orthorhombic CdAl2S4 (cadmium aluminum sulfide) [No. 74] | PBEsol | proportion of the positive thermal expansion contribution cancelled by negative-Grüneisen phonons at 300 K in PBEsol 17 %